DFT results

DD-PBE0 on HSE06 geometries gives the chlorine-scandium pair (Cl_C–Sc_Si) in 4H-carborundum (4H polytype, charge -1, spin 1/2, on the hexagonal site of C and the quasi-cubic site of Si, about C1 symmetry, nucleus: C with 4 Si at 1.86 to 1.90 Å, 4.37 Å from the atom with the most spin) an isotropic ¹³C hyperfine coupling a of 30.1 MHz, an axial ¹³C hyperfine coupling b (A∥ = a + 2b) of 0.90 MHz and a net spin on the atom (in its Voronoi cell) of 0.013 electrons.